Calculated properties

lone F ad-atom directly on RuAl(110), with no layer in between
functional: RPBE
remark: the same calculation in r2SCAN+rVV10 missed its lab check on barriers
adatom migration barrier for hopping in the most favorable direction: 0.020 eV
hopping diffusion barrier E_hop along the next-easiest direction after the easiest: 0.576 eV